Compound, Space group, System, Method, Remark, Result
Au₂CoSc₃, P4/mmm, -, r2SCAN meta-GGA, -, B0 110 GPa
Y2Se3, C2/m, "neutral Y vacancy (site 3 of 3), 30-atom cell", r2SCAN meta-GGA, -, total magnetization of the cell 1 Bohr magnetons; largest local spin magnetic moment μ_spin 0.496 Bohr magnetons
BiSn₂SbSe₆, R3, -, EV93, -, threshold energy for strong absorption (10 per micrometer) 1.429 eV; R at 589 nm 41.05 %; index of refraction at 589 nm 4.211; extinction coefficient at 589 nm 1.192; index of refraction at 193 nm 1.451; extinction coefficient at 193 nm 1.842
delafossite CuLaO₂, -, "P replacing Cu, 1-in-8 replacement", DFT (PBEsol), -, energy of substitution -0.75 eV
inverse Heusler CoFe₂Ge, -, "Ru replacing Fe (next to 4 Co and 4 Fe), 1-in-16 replacement", r2SCAN meta-GGA, -, density of states within about 0.4 eV of the Fermi energy 0.620 states/eV per atom; spin polarization near the Fermi level -35.02 %; total magnetization of the cell 46.44 Bohr magnetons; largest local spin magnetic moment μ_spin 2.874 Bohr magnetons
Nb₂TiSiGe₅, C2, -, r2SCAN meta-GGA, -, B0 150 GPa
Al₃Co₃Ru₃Zr₂Hf, Imm2, -, r2SCAN meta-GGA, -, average nearest-neighbor distance around Zr (CN = 8) 2.660 Å
GaCdZnAgTe₄, Pm, -, HSE12, -, V/N 31.6 A^3/atom
Ni₅As₂, Ibam, -, DFT (PBEsol), without LO-TO splitting, highest optical phonon frequency at Γ 329 cm⁻¹
ZnAs₂, P4₃2₁2, "In replacing Zn, 1-in-16 replacement", SevenNet-0 (machine-learned potential), -, energy of substitution 0.23 eV
AuTa₅, Cmmm, "(100) face, 6.9 Å slab", r2SCAN meta-GGA, -, average nearest-neighbor distance ⟨dNN⟩ 2.743 Å; height difference between the highest and lowest nuclei in the film 5.620 Å; minimum interatomic distance 2.710 Å
ScKSeTe, R3m, -, DFT-LDA, -, effective mass of electrons 0.66 m_0
Sn₅NiY₃, P31m, "Al replacing Sn (9-fold site), 1-in-15 replacement", DFT (PBEsol), -, density of states within about 0.4 eV of the Fermi energy 0.590 states/eV per atom
ordered MoSe₁.₇₅S₀.₂₅, R3m, "two-dimensional (2D) nanosheet, 1 ML", r2SCAN+D3(BJ), -, computed band gap 1.59 eV
VW5Mo6, Immm, "(001) surface, 6.6 Å film", r2SCAN meta-GGA, -, electron work function 4.81 eV
Ti4CrPd3, P4/mmm, "neutral Pd vacancy (13-fold site), 32-atom cell", r2SCAN meta-GGA, -, density of states within about 0.4 eV of the Fermi energy 1.082 states/eV per atom